NbMoS₃Se (space group P3m1, #156) by r2SCAN+rVV10 => DOS near E_F (about ±0.2 eV) 0.434 states/eV per atom
BaSrRuO₄ (space group I4mm, #107), ε_biax = +1% in the (001) plane by DFT (PBEsol) => DOS near E_F (about ±0.2 eV) 0.569 states/eV per atom, strain energy E_s 2.662 meV per atom, average in-plane stress (tensile positive) 2.997 GPa
CsCl-type LiAg (space group Pm-3m) by PW91 => DOS near E_F (about ±0.2 eV) 0.296 states/eV per atom
HfAu2 (space group I4/mmm) by revPBE => DOS near E_F (about ±0.2 eV) 0.476 states/eV per atom, average electron speed at the Fermi level 2.932 10⁵ m/s
MoReS₄, ultrathin sheet, -0.75% in-plane biaxial strain by LDA (VWN) => DOS near E_F (about ±0.2 eV) 0.525 states/eV per atom
W₅Co (space group Cmmm, #65), under 2.5 GPa by DFT (PBEsol) => DOS near E_F (about ±0.2 eV) 0.908 states/eV per atom, spin polarization near the Fermi level -18.74 %, maximum local spin moment 1.210 μ_B
CoPt2Ni (space group R3m) by DFT (PBEsol) => DOS near E_F (about ±0.2 eV) 1.164 states/eV per atom, average electron speed at the Fermi level 3.541 10⁵ m/s, spin polarization near the Fermi level -54.72 %, maximum local spin moment 1.874 μ_B, isotropically averaged Drude plasma energy 6.715 eV, ω_p (basal plane) 7.389 eV
Pd₅InSn (space group R3m, #160) by DFT (PBE) => DOS near E_F (about ±0.2 eV) 0.508 states/eV per atom
AgInBi₂ (space group C2/m, #12), at the lattice parameters of AgInSn₂ by AM05 => DOS near E_F (about ±0.2 eV) 0.401 states/eV per atom, average electron speed at the Fermi level 10.68 10⁵ m/s
MoCrTe₄ (space group P-6m2, #187), under +2.25% shear between [11-20] and [1-100] by rev-vdW-DF2 => DOS near E_F (about ±0.2 eV) 0.410 states/eV per atom, spin polarization near the Fermi level 67.18 %, maximum local spin moment 2.310 μ_B, strain energy E_s 1.199 meV per atom, shear stress σ_s 0.708 GPa
ZnSnO₃ (space group Cm, #8) by DFT (PBEsol) (remark: doubtful) => DOS near E_F (about ±0.2 eV) 0.046 states/eV per atom
cubic Laves phase NbCo₂, ε_biax = +1% in the (001) plane by DFT (PBE) => DOS near E_F (about ±0.2 eV) 1.673 states/eV per atom, strain energy E_s 2.704 meV per atom, average in-plane stress (tensile positive) 3.549 GPa
Cd3B2Pb3C2 (space group P-6m2), on the lattice of Cd3B2Sn3C2 by SCAN => DOS near E_F (about ±0.2 eV) 0.360 states/eV per atom
cubic Laves phase LuAl₂ (space group Fd-3m, #227) by WC (remark: doubtful) => DOS near E_F (about ±0.2 eV) 0.626 states/eV per atom
Ti2CN (space group R-3m) by DFT (PBEsol) => DOS near E_F (about ±0.2 eV) 0.322 states/eV per atom, average electron speed at the Fermi level 6.143 10⁵ m/s
MgSc₇ (space group P-6m2, #187), (0001) biaxial strain, ε_∥ = +2.4%, ε_⊥ = 0 by DFT (PBEsol) => DOS near E_F (about ±0.2 eV) 1.935 states/eV per atom
ZrTaWSi₆ (space group P2, #3), uniaxially strained by +1.5% along [010] by RPBE => DOS near E_F (about ±0.2 eV) 0.310 states/eV per atom
Co₂PdPtCu₄ (space group P4mm, #99) by DFT (PBE) => DOS near E_F (about ±0.2 eV) 0.729 states/eV per atom, spin polarization near the Fermi level -51.46 %, maximum local spin moment 1.826 μ_B
TiTaMo6 (space group P4/mmm), at 1.5 GPa by revPBE => DOS near E_F (about ±0.2 eV) 0.578 states/eV per atom
HfSnSe₄ (space group P2/m, #10) by DFT-LDA => DOS near E_F (about ±0.2 eV) 0.247 states/eV per atom
La2FeAlO6 (space group P4/mmm) by DFT (PBE) => DOS near E_F (about ±0.2 eV) 0.268 states/eV per atom, spin polarization near the Fermi level -56.73 %
InBNAs (space group P3m1) by rev-vdW-DF2 => DOS near E_F (about ±0.2 eV) 0.275 states/eV per atom
CsCl-type MgSc, [110] axis strained by +1.6%, remaining dimensions unchanged by MS2 => DOS near E_F (about ±0.2 eV) 1.059 states/eV per atom, average electron speed at the Fermi level 3.674 10⁵ m/s
TaWCo₆ (space group P-6m2, #187), (11-20) biaxial strain, ε_∥ = -3.6%, ε_⊥ = 0 by DFT (PBEsol) => DOS near E_F (about ±0.2 eV) 0.845 states/eV per atom, strain energy E_s 75.72 meV per atom